Computed values

At the r²SCAN level, Ag1 Ge4 Mn5 (Pmm2, orthorhombic) shows a ΔE$_{f}$ of -0.09 eV/atom.

According to G₀W₀@HSE06 with spin-orbit coupling, Bi2 Ge1 Se4 (R$\bar{3}$m, rhombohedral) has a signed inversion gap at the G0W0 level (negative when bands are inverted) of 0.42 eV and an energy margin of the topological classification (G0W0) of 0.42 eV.

At the r²SCAN level, Zr4IrSi4 (C2/m) shows a calculated density of 7.20 g/cm3, a signed distance to the hull of all other phases (positive above) of 2 meV per atom, an atomization energy per atom of 6.45 eV/atom and an electronic density of states at the Fermi level N(E$_{F}$) of 0.31 per eV per atom.

According to r²SCAN, a (102) slab of Fe8 Nb3 Zr1 (P$\bar{4}$m2, tetragonal) has a surface energy σ of 2.62 J m⁻².

At the r2SCAN+rVV10 level, Zn4PF5 (Cmcm) shows an average volume per atom of 14.0 Å3/atom.

According to r2SCAN+U, Ga1 O5 V2 (P$\bar{1}$, triclinic) has a K$_{0}$ of 210 GPa.

According to r²SCAN, Fe4 Ir9 Rh3 (P$\bar{4}$2m, tetragonal) has a calculated density of 17.18 g/cm3, a signed distance to the hull of all other phases (positive above) of 15 meV per atom, an atomization energy per atom of 6.31 eV/atom and an electronic density of states at the Fermi level N(E$_{F}$) of 0.69 per eV per atom.

At the r²SCAN level, Ba8MgCr2TiRu4O24 (P4/mmm) shows a ΔE$_{f}$ of -2.48 eV/atom.

At the r²SCAN level, the (100) surface of KTl2ScF6 (Fm-3m) shows an ionization potential of 7.10 eV.

According to r2SCAN+rVV10, Ge1 Pt3 Se5 (Cm, monoclinic) has a net magnetic moment μ of 0.00 μB/atom.

According to PBEsol+DMFT at 600 K with a fixed double counting, paramagnetic, Nb4 Si5 V2 (Ibam, orthorhombic) has a DMFT spectral gap in the paramagnetic state of 0.0 eV, a DMFT mass renormalization of 1.20, a DMFT Sommerfeld coefficient C$_{el}$/T per formula unit of 19.0 mJ/(mol K²), a maximum DMFT instantaneous local moment √⟨m_z²⟩ of 1.84 Bohr magnetons and a largest persistent on-site moment along one axis in the paramagnetic DMFT solution of 0.20 Bohr magnetons.

Measurements on O2 Si1 (amorphous, fused silica) find a band gap of 9.0 eV (298 K). According to r²SCAN, O2 Si1 (I$\bar{4}$3m, cubic) has a calculated energy band gap of 6.52 eV.